Computed values

[r2SCAN+rVV10//rev-vdW-DF2] the reaction TaNBr3* → TaNBr2* + Br* on N-terminated ε-TaN(10-11) (remark: the same calculation in rev-vdW-DF2 missed its lab check; no saddle was found on the path): energy of the proposed path's top above the adsorbed reactant = 0.00 eV
[RPBE//rev-vdW-DF2] reaction Ti(CH3)Cp2* → TiCp2* + CH3* on Si-terminated C54-TiSi2(111) (remark: no saddle, as the path falls straight to the products): energy of the proposed path's top above the adsorbed reactant = 0.36 eV